DFT results

## atomic N adsorbed on graphite(0001), θ = 0.77 nm⁻²
r2SCAN+rVV10 results
remark: not checked against measurements
adsorption energy, defined as E(adsorbate/surface) − E(surface) − E(free adsorbate): -0.39 eV
adsorption energy relative to ½ N2: 4.40 eV

## clean AlN(10-10), reaction N2H4(g) → NH2* + NH2* (dissociative adsorption; NH2 goes to the Al atom and NH2 to the N atom) at two top atoms that face each other across a trough (bare Al and bare N), 1.23 nm² cell
r2SCAN+rVV10 results
remark: not checked against measurements
ΔE_ads of the pre-reaction complex (negative when bound): -2.77 eV
ΔE_rxn (separated reactants → product): -2.27 eV

## rhombohedral LiNbO3 (R3c, no. 161), Gd_Li
HSE results
remark: the host's gap is unsure; 4f levels left out
(1+/2+) level relative to the valence band maximum: 4.51 eV
(1+/2+) level's depth below the conduction band minimum: 0.62 eV

## the aqueous cleavage of the Ge-Se bond of GeH2(OH)-SeGeH3 (a cluster model of GeSe) by acid hydrolysis with H3O⁺, 3 further explicit waters, etchant at 1 mol/L, associative path
ωB97M-V/SMD//B3LYP-D4 results
remark: this method missed its lab check; the vibrations don't confirm a saddle; probably too high, as the hydronium must stay beside the bond
relative free energy of TS2 at 25 °C (Ge-O bond formation, separated reactants taken as zero): 99.6 kJ/mol

## bare Cu(100), surface Cu atom (bonded to 8 Cu, and to O of the adsorbate; 0.1 Å above the adsorbate-free surface's top heavy atom) beside intact adsorbed acetic acid, coverage 0.99 per nm²
r2SCAN on r2SCAN+rVV10 geometries results
Bader atomic charge q(Cu) in the electronic ground state: 0.19 e
q_Bader(Cu) with the core hole (hole charge included): 0.67 e

## bare Rh(111), band of the C-H stretch of CH bonded to two C and Ru (5 modes per cell) at the reacting site after the step RuCp2 → Ru(C5H5)* + C5H5*, 1.0 nm² cell
GGA-PBEsol results
remark: the product may have lower forms
mean bond length ⟨r⟩ of the stretching bonds: 1.090 angstrom

## cubic Y2O3, Si_Y-Si_Y, charge +1, spin 1/2, on the Y site with 6 O at a mean 2.28 Å and the Y site with 6 O at a mean 2.28 Å, about C1 symmetry, nucleus: Si with 4 O at 1.66 to 1.69 Å, part of the defect, 3.78 Å from the atom with the most spin
PBEsol on HSE06 geometries results
remark: this charge is never the stable one; the isotropic part lacks core polarization
isotropic hyperfine constant a(²⁹Si): -27.9 MHz
anisotropic part b of the silicon-29 hyperfine interaction (where A∥ = a + 2b): -0.60 MHz

## β-Si3N4 (P63/m), C on Si's site next to C on Si's site, net spin 1 μB at charge +1 and 0 μB at charge 0, in a metastable form at charge 0
r²SCAN results
remark: the pair isn't bound at some charges; such values missed their lab check
effective phonon energy ħΩ in charge state +1, along the +1/0 configuration coordinate: 75 meV
structural relaxation energy of the q = 0 state from the atomic positions of the q = +1 state: 0.99 eV
Huang–Rhys S of the final charge state 0 after a vertical transition at the geometry of charge state +1: 11
effective phonon energy ħΩ in charge state 0, along the +1/0 configuration coordinate: 83 meV
free-to-bound emission linewidth at 0 K (electron capture in charge state +1): 0.69 eV

## an O vacancy in amorphous In-Ga-Zn oxide (In:Ga:Zn = 3:1:1), 168-atom sample no. 7, Fermi level at the conduction band minimum, against ½O2
r²SCAN results
remark: a learned potential made the glass; not checked against measurements; corrected for the glass's own relaxation
E_f + Em (lowest formation energy, long-range migration barrier), q = +2: 2.38 eV

## one F atom on free-standing graphene with a four-atom hole (one C and its three neighbours) whose 6 rim atoms each carry one H, landing-site geometry
r2SCAN+rVV10 results
guest–midplane distance: 1.06 angstrom
atoms-in-molecules (Bader) charge of the fluorine atom: -0.64 e
magnetic moment in the PAW sphere of F: 0.00 μB
minimum guest-to-sheet fluorine–carbon distance r_min: 1.45 angstrom
largest sheet-atom displacement: 1.60 angstrom
net spin magnetic moment μs: 1 μB

## a-InGaZnO4 (6.9 OH/nm²), N atom (in C8H23N2Si; bonded to 2 C and Si, and to Ga of the surface) of reacted SiH2(NEt2)2 (turned into C8H23N2Si (with H from the slab, on Ga and O)), θ = 0.43 nm⁻²
r2SCAN ΔSCF on r2SCAN+rVV10 geometries results
remark: not checked against measurements; one small patch, and a learned potential made the glass; the surface is metastable, as it has a lower form; other products may be lower
core-level N 1s binding-energy shift relative to N bonded to 2 C and Si in gaseous SiH2(NEt2)2: 0.15 eV
initial-state part of the N 1s shift (relative to N bonded to 2 C and Si in gaseous SiH2(NEt2)2): 1.41 eV
final-state (screening) part of the N 1s shift (relative to N bonded to 2 C and Si in gaseous SiH2(NEt2)2): -1.26 eV

## 4H-SiC (P63mc, no. 186), F_C-As_Si, 4H polytype, charge +1, spin 1/2, on the hexagonal site of Si and the quasi-cubic site of C, about C1 symmetry, nucleus: Si with 4 C at 1.88 to 1.89 Å, 2.94 Å from the atom with the most spin
HSE results
Voronoi spin population of the atom: 0.027 electrons
site-projected net spin of s character (PAW sphere): 0.004 electrons
PAW-sphere p spin population of the atom: 0.005 electrons
d-orbital spin population in the atom's PAW sphere: 0.005 electrons

## hydroxylated monoclinic HfO2(-111), with 2.3 terminal OH and 2.3 bridging OH per nm², reaction O-H* + HfCl4 → O-HfCl3* + HCl (first ligand exchange), 1.31 nm² cell
rev-vdW-DF2//r2SCAN+rVV10 results
remark: r2SCAN+rVV10 missed its lab check on barriers; other bonds change too
barrier height referenced to the adsorbed state: 1.01 eV

## HfO2-on-GaN heterostructure with (0001) substrate orientation, Hf atom (bonded to 5 O at 1.90 to 2.23 Å and 1 Ga at 2.96 Å; 1.9 Å from the defect's centre; 1.9 Å into the amorphous HfO2 from the interface at the Ga face (0001) of GaN) at an O vacancy (charge 0; 2.5 Å into the amorphous HfO2 from the interface at the Ga face (0001) of GaN) in a stack
PBEsol ΔSCF on HSE06 geometries results
remark: atoms' shifts narrowly missed their lab check; one small model of the interface; atoms move off their sites; the frozen core made Hf's shifts 21% too large in test molecules
EB(Hf 4f, with defect) − EB(Hf 4f, same atom without defect): -0.23 eV
ΔEB^initial(Hf 4f) vs. the same atom without the defect: -0.04 eV
screening part of the defect-induced Hf 4f core-level shift (same atom, with vs. without the defect): -0.19 eV

## low-cristobalite SiO2 (101) facet terminated by single silanols at 4.9/nm², O atom (in C8H23OSb2Si2; bonded to C and Sb; accepting an H bond from O) of the adsorbed product of the step O-Sb(OEt)2* + Sb(SiMe3)3 → O-Sb(OEt)(Sb(SiMe3)2)* + SiMe3(OEt) (earlier: Sb(OEt)3 binds at O-H and loses OEt as EtOH), θ = 0.61 nm⁻²
r2SCAN on r2SCAN+rVV10 geometries results
remark: the product may have lower forms
Bader atomic charge q(O) in the electronic ground state: -1.18 e

## Ge(100)-(2×1) slab with one OH at the same end of every dimer in a row and one H at the opposite end, Ti atom (in C9H21O3Ti; bonded to 3 O, and to O of the surface) of the adsorbed product of the step O-H* + Ti(OiPr)4 → O-Ti(OiPr)3* + iPrOH, θ = 0.78 nm⁻²
PBEsol ΔSCF on r2SCAN+rVV10 geometries results
remark: not checked against measurements; the product may have lower forms; less sure, as electrons probably drifted into a level that the hole pulls down; less sure for a transition metal in a compound
core-level Ti 2p3/2 binding-energy shift (relative to Ti bonded to 4 O in gaseous Ti(OiPr)4): -0.80 eV

## GeO2 (amorphous), reaction Ge-O + NH3 → Ge-NH2 + H-O of one molecule with one Ge-O bond, bond length 1.76 Å at the one typical bond chosen, Ge–O bonds of the attacked Ge 1.76, 1.76, 1.76, 1.77 Å, leaving O with 2 Ge neighbours at an angle of 126° to the bond
r2SCAN+rVV10 results
remark: a learned potential made the glass; other bonds change too; includes a lasting rearrangement of the glass
ZPE correction to the energy of the reactant complex (relative to the isolated molecule and pristine glass): 0.15 eV
change in zero-point energy on reaction (from the free molecule and the empty glass): 0.11 eV

## the reaction Ni(acac)2* → Ni(acac)* + acac* on Ni/Si-terminated NiSi(010) (axes b < a < c), acac: acetylacetonate
harmonic transition-state theory on r2SCAN+rVV10//rev-vdW-DF2 results
remark: the same calculation in rev-vdW-DF2 missed its lab check on barriers; the surface itself rearranges; the barrier may be far too high, as the path may not begin at the reactant's lowest pose
log₁₀ of the forward rate constant kf (s⁻¹) at 200 °C: 8.3
log₁₀ of the forward rate constant kf (s⁻¹) at 300 °C: 9.4
log₁₀ of the forward rate constant kf (s⁻¹) at 400 °C: 10.1
log10 of the backward rate constant in site⁻¹ s⁻¹ at 300 °C and unit coverages: -3.1
log10 of the fraction of gas-phase collisions with the surface that lead to reaction at 300 °C: 0.0

## monoclinic ZrO2, H_i-Al_Zr, charge -1, spin 1/2, about C1 symmetry, nucleus: Al with 6 O at 1.88 to 2.10 Å, part of the defect, 4.25 Å from the atom with the most spin
DD-PBE0 on HSE06 geometries results
remark: this charge is never the stable one; the isotropic part lacks core polarization
a_iso(²⁷Al): 0.30 MHz
²⁷Al dipolar hyperfine coupling b (A∥ = a_iso + 2b): 0.12 MHz

## MoS2, recoiling Mo atom, 2H polytype, bonded to 6 S, 150-atom cell at 0 K, at r2SCAN+rVV10's lattice, kicked along [-0.32 1 -0.68 -0.47], 16° from pointing at a bonded neighbour, on a line that passes 0.7 Å from the S atom 2.3 Å ahead, one trajectory after a recoil of 22.6 eV
RPBE on r2SCAN geometries results
remark: not checked against measurements
trajectory maximum of E_pot − E_pot(perfect crystal): 18.19 eV

## amorphous In-Zn mixed oxide with a molar In-to-Zn ratio of 1:2, Zn atom (bonded to 4 O; 2.77 Å from the defect) at an O vacancy holding one H (charge -1; as H on metal; the missing O was bonded to 4 Zn; nearest metals Zn at 1.6 Å, Zn at 1.6 Å, Zn at 1.8 Å, Zn at 2.1 Å and Zn at 3.3 Å)
LAK on r2SCAN geometries results
remark: such values missed their lab check; a learned potential made the glass; it may ionize in a larger cell; metals trap two of the electrons, and in HSE06 such forms are almost never as stable as charge +1
zinc-67 quadrupolar coupling C_Q: 16.0 MHz

## oxygen vacancy near the HfSiO4/Si(001) interface, 2.9 Å into the amorphous HfSiO4 from interface 2, the lower (001) face of Si against HfSiO4, at a site bonded to 3 Hf, Fermi level at the VBM of Si, against O2 molecules
HSE results
remark: one site in one model; includes a wider rearrangement of the stack; not converged with the cell's size; a lower structure may be missing; not checked against measurements
formation energy, charge state +2: 3.87 eV

## amorphous In-Ga mixed oxide with a molar In-to-Ga ratio of 1:2, O atom (bonded to 1 In and 2 Ga; 2.42 Å from the defect) at an O vacancy with one H 4.3 Å away (charge +1; as H on metal; the missing O was bonded to 1 In and 2 Ga; the metals nearest to the vacant site are Ga at 1.9 Å, In at 2.0 Å, Ga at 2.3 Å, In at 2.9 Å and Ga at 3.5 Å)
r²SCAN results
remark: such values missed their lab check; a learned potential made the glass
¹⁷O C_Q: 5.87 MHz
EFG tensor asymmetry: 0.14

## reaction SiH2I2* → SiHI2* + H* on Si-terminated MnP-type RhSi(011) (axes b < a < c) precovered with 4.4 PF3 per nm², periodic surface cell of 1.58 square nanometres
RPBE//rev-vdW-DF2 results
reverse reaction barrier with respect to separately adsorbed products: 0.93 eV
transition-state energy relative to the gas-phase reactant: 2.37 eV

## the reaction Al(C2H5)(Cp)* → Al(Cp)* + C2H5* on Al-terminated Ni2Al3(10-11)
harmonic transition-state theory on rev-vdW-DF2 results
remark: this method missed its lab check on barriers; the barrier may be far too high, as the path may not begin at the reactant's lowest pose
log10 of the backward rate constant in site⁻¹ s⁻¹ at 300 °C and unit coverages: 4.8

## the reaction IrF6* + Si* → IrF5* + SiF* on Ir(211) precovered with 3.7 Si per nm², 1.09 nm² cell
r2SCAN+rVV10//rev-vdW-DF2 results
remark: the same calculation in rev-vdW-DF2 missed its lab check on clean surfaces' barriers; only an estimate, as no saddle converged; the clean surface's value is doubtful; it binds differently on the clean surface
difference in gas-referenced transition-state energy between the covered and clean surfaces (covered − clean): 0.18 eV

## In_Hf near the a-HfO2/a-In3GaZn2O8 interface, 1.2 Å deep in the a-HfO2 layer measured from interface 1, bonded to 6 O
HSE results
remark: one site in one model; one charge is only metastable; the glass itself may hold the carrier; this method missed its lab check
vertical trap level ET − EV(a-In3GaZn2O8) for charge 0 → -1: 1.12 eV
E_rel (q: 0 → -1, after the vertical transition): 1.38 eV
mass-weighted structural difference between the equilibrium geometries in charge states 0 and -1: 4.4 amu^½ Å

## gas-phase reaction of VOCl3 with (CH3)2NNH2 giving VO(CH3N(CH3)NH)Cl2 and HCl
transition-state theory with Eckart tunneling on ωB97M-V//ωB97X-D3(BJ) results
remark: this method missed its lab check on rates; overstated, as the saddle lies below the reactants
log10 of the reaction efficiency k/k_coll at 100 °C in the high-pressure limit: -5.2
log10 of the reaction efficiency k/k_coll at 200 °C in the high-pressure limit: -5.5
log10 of the reaction efficiency k/k_coll at 300 °C in the high-pressure limit: -5.7
log10 of the reaction efficiency k/k_coll at 400 °C in the high-pressure limit: -5.8

## tetragonal Ru2Al3 (I4/mmm, no. 139), hafnium impurity atoms dissolved, element-rich limits at μi = μi(pure element) or where a vacancy formation energy reaches zero, other compounds neglected
r²SCAN results
remark: this method missed its lab check; this route is in doubt
equilibrium activation energy Q for diffusion via Ru vacancies in the Ru-rich limit, measured from its lowest-energy site: 8.64 eV
activation energy for Al-vacancy-mediated diffusion at equilibrium under Ru-rich conditions, referenced to the most stable site: 3.50 eV
activation energy for Ru-vacancy-mediated diffusion at equilibrium under Al-rich conditions, referenced to the most stable site: 3.60 eV
equilibrium activation energy Q for diffusion via Al vacancies in the Al-rich limit, measured from its lowest-energy site: 4.84 eV

## nitrogen vacancy near the SiO2/GaN(1-100) interface, 0.5 Å into the GaN from interface 1, total charge +1, reaction: the N vacancy + H2 → 2 H on its cations
r2SCAN + transition-state theory with a kT/h prefactor results
remark: one path at one site in one model; may include a change elsewhere in the stack; only one step of a longer route, starting from an intermediate; not checked against measurements
decadic logarithm of the forward rate constant in 1/s, corrected for zero-point energy, at 125 °C: 10.1
decadic logarithm of the forward rate constant in 1/s, corrected for zero-point energy, at 400 °C: 11.5
base-10 logarithm of the reverse rate constant (s⁻¹) including zero-point energy at 125 °C: -6.1
base-10 logarithm of the reverse rate constant (s⁻¹) including zero-point energy at 400 °C: 1.9

## otherwise H-passivated (110) surface of Si, band of the Si-H stretch of SiH bonded to three Si (one mode per cell) beside the reacting site before the step SiH2Cl2(g) → SiHCl2* + H* (at two bonded surface atoms (bare Ge and bare Ge)), slab model with a cell area of 1.3 nm²
GGA-PBEsol results
harmonic wavenumber: 2075 cm^-1

## SiHCl2–Cl bond-breaking step SiHCl3* → SiHCl2* + Cl* on Si-terminated TaSi2(10-12) with 7.9 CH3O nm⁻² preadsorbed, periodic surface cell of 1.53 square nanometres
optB88-vdW//rev-vdW-DF2 results
remark: the same calculation in rev-vdW-DF2 missed its lab check on clean surfaces' barriers; the surface itself rearranges; the layer rearranges into a lower form than its reference; an adsorbed state may be short-lived; the layer has a lower arrangement that the search missed; counts from the reactant's rearranged layer; the top may be too high, as its layer is in a higher form than the reactant's; the search may have missed a lower arrangement of the layer; may include a further rebuilding of the surface; the barrier may be too low, as DFT didn't follow the whole path
Ea from the adsorbed reactant: 0.85 eV